r2SCAN + T-matrix and Boltzmann transport run on 3C-silicon carbide, Rh-for-Si substitution, BTE-RTA, T = 300 K, q = +1, n_def = 1e20 cm⁻³, carrier-phonon scattering not included (remark: this method missed its lab check on dopants that give free carriers; the defect's scattering is probably a little low; may not be converged in the phonon mesh) finished: cut-off frequency below which phonon modes account for 50% of the lattice heat conduction = 2.2 THz, cutoff phonon mean free path for 50% accumulation of κ_lat = 1400 nm
r2SCAN+rVV10 run on pseudomorphic Re film on Rh(100) finished: εxx = εyy relative to fcc (100) at equal atomic volume (positive = tension) = -2.4 %
harmonic transition-state theory on RPBE//rev-vdW-DF2 run on HCl_ads + O_ads -> OH_ads + Cl_ads on CoSi2(111) (Si-terminated) finished: log10 of the site-normalized forward rate constant in s⁻¹ at unit coverages, 200 °C = 12.7, log10 of the site-normalized forward rate constant in s⁻¹ at unit coverages, 300 °C = 12.8, log10 of the site-normalized forward rate constant in s⁻¹ at unit coverages, 400 °C = 12.8, log10 of the reverse reaction rate per site in s⁻¹ at unit coverages and 300 °C = 4.3
PBEsol + Boltzmann transport with a constant mean free path run on B2 YRh (space group Pm-3m), DFT-r2SCAN optimised crystal structure (remark: the same calculation in r2SCAN missed its lab check; the mean Hall coefficient's sign depends on the scattering that is assumed) finished: ordinary RH at 295 K (low-field limit, negative if electron-like) = -0.036 ×10⁻¹⁰ m³/C
scalar-relativistic PBE0 run on isolated As⁰–Mo⁰ atom pair, lowest-lying state found, measured from the free-atom dissociation limit (remark: not checked against measurements) finished: E_int at R = 1.3 Å = 43.66 eV, E_int at R = 1.4 Å = 27.21 eV, E_int at R = 1.5 Å = 16.23 eV, E_int at R = 1.6 Å = 9.004 eV, E_int at R = 1.8 Å = 1.283 eV, E_int at R = 2 Å = -1.612 eV
ωB97M-V//ωB97X-D3(BJ) run on gas-phase dissociative ionization e⁻ + GaCl(NEt2) → GaCl⁺ + NEt2 + 2 e⁻ (remark: not checked against measurements) finished: 0 K thermochemical limit for the reaction = 10.65 eV
ωB97M-V//ωB97X-D3(BJ) run on the gas-phase dissociation RhMe(CO)4⁺ → RhMe(CO)3 + CO⁺ (remark: not checked against measurements) finished: dissociation energy (T = 0 K) = 7.01 eV
rev-vdW-DF2 run on cyclo[CH2CH2CH2CH2CH]* to cyclo[CH2CH2CH2CHCH]* + H* over Ru/Si-terminated CsCl-type RuSi(110) (remark: not checked against measurements) finished: energy of reaction with all species adsorbed separately = -0.19 eV
r2SCAN meta-GGA run on non-crystalline In–Ga–Zn oxide with [In]:[Ga]:[Zn] = 4:2:3, O atom (bonded to 2 In and 1 Ga; 3.27 Å from the defect) at interstitial H (charge -1; as a hydroxyl; nearest metals Zn at 2.4 Å, Zn at 2.6 Å, Ga at 2.7 Å, In at 2.8 Å and In at 2.8 Å) (remark: not checked against measurements; a learned potential made the glass; metals trap two of the electrons, and in HSE06 such forms are almost never as stable as charge +1; without the cell's charged background, about 0.2 eV higher per unit of positive charge; with the core hole its sign may differ) finished: initial-state oxygen 1s core-electron binding energy minus its mean value in the film without defects = -0.33 eV, change in the atom's initial-state O 1s binding energy on introducing the defect = 0.02 eV
LC-ωPBE-D3(BJ)/SMD//B3LYP-D4 run on aqueous oxidation of the Si-Si bond of SiH(OH)-SiH2 in the ring SiH(OH)(SiH2)4 (a cluster model of amorphous silicon) by HO2⁻, 3 extra explicit H2O, [etchant] = 1 M, multistep oxidation pathway (remark: this method missed its lab check; the change with temperature is unreliable) finished: log10 k (Eyring, per bond, k in s⁻¹, 80 °C, 1 M etchant) = 6.7
RPBE//r2SCAN+rVV10 run on NiAl(110) slab, initially bare, with F surface coverage of 8.7 atoms per square nanometre, reaction HF(g) → F(surface) + 1/2 H2(g), simulation cell with a 0.92 nm² cross-section parallel to the surface (remark: r2SCAN+rVV10 missed its lab check; a rebuilt layer, which a real surface needn't reach) finished: coverage-averaged reaction energy, 0 → this coverage = -1.11 eV
GGA-PBEsol run on Lu2Au2In (space group P4/mbm), r2SCAN structure finished: ρ₀λ product along a (constant mean free path approximation) = 25.1 ×10⁻¹⁶ Ω m², ρ₀λ product along c (constant mean free path approximation) = 9.04 ×10⁻¹⁶ Ω m², ρ0λ from the directionally averaged conductivity in the constant-mean-free-path approximation = 15.8 ×10⁻¹⁶ Ω m²